{"compound": "cubic NiAl", "space_group": "Pm-3m", "system": "defect pair of copper and off-center oxygen, each replacing one nickel atom,, CsCl-type structure, 108-site supercell", "method": "RPBE on rescaled r²SCAN geometries", "remark": "not checked against measurements; may include binding to the vacancy beside O; only an order of magnitude, with no vibrational entropy", "log₁₀ Keq for the pairing reaction X + Y ⇌ XY at 100 °C (dilute limit, concentrations normalized per host atom)": 1.6, "log₁₀ Keq for the pairing reaction X + Y ⇌ XY at 400 °C (dilute limit, concentrations normalized per host atom)": 1.5}
{"compound": "cubic Cu", "space_group": "Fm-3m", "system": "Mo–Mo solute pair (both atoms on Cu lattice sites), periodic simulation cell of 108 sites", "method": "PBEsol on rescaled r²SCAN geometries", "remark": "not checked against measurements; the interaction reaches far, so further shells and periodic images may matter; only an order of magnitude, with no vibrational entropy", "log₁₀ Keq for the pairing reaction X + Y ⇌ XY at 100 °C (dilute limit, concentrations normalized per host atom)": 15.5, "log₁₀ Keq for the pairing reaction X + Y ⇌ XY at 400 °C (dilute limit, concentrations normalized per host atom)": 8.9}
{"compound": "cubic Mo", "space_group": "Im-3m", "system": "Mn–Mn solute pair (both atoms on Mo lattice sites), periodic simulation cell of 108 sites", "method": "RPBE on rescaled r²SCAN geometries", "remark": "not checked against measurements; the functionals find different magnetic states; only an order of magnitude, with no vibrational entropy", "log₁₀ Keq for the pairing reaction X + Y ⇌ XY at 100 °C (dilute limit, concentrations normalized per host atom)": 1.7, "log₁₀ Keq for the pairing reaction X + Y ⇌ XY at 400 °C (dilute limit, concentrations normalized per host atom)": 1.2}
{"compound": "NiSi", "space_group": "Pnma", "system": "Ge-O pair (Ge on Si's site and O off-centre on a vacant Ni site), MnP type structure, 96-site supercell", "method": "r2SCAN", "remark": "not checked against measurements; may include binding to the vacancy beside O; only an order of magnitude, with no vibrational entropy", "log₁₀ Keq for the pairing reaction X + Y ⇌ XY at 100 °C (dilute limit, concentrations normalized per host atom)": 4.1, "log₁₀ Keq for the pairing reaction X + Y ⇌ XY at 400 °C (dilute limit, concentrations normalized per host atom)": 2.5}
{"compound": "hexagonal Ru", "space_group": "P63/mmc", "system": "substitutional-interstitial Al-N pair (Al on the Ru site), periodic simulation cell of 96 sites", "method": "PBEsol on rescaled r²SCAN geometries", "remark": "not checked against measurements; the interaction reaches far, so further shells and periodic images may matter; only an order of magnitude, with no vibrational entropy", "log₁₀ Keq for the pairing reaction X + Y ⇌ XY at 100 °C (dilute limit, concentrations normalized per host atom)": 6.1, "log₁₀ Keq for the pairing reaction X + Y ⇌ XY at 400 °C (dilute limit, concentrations normalized per host atom)": 3.8}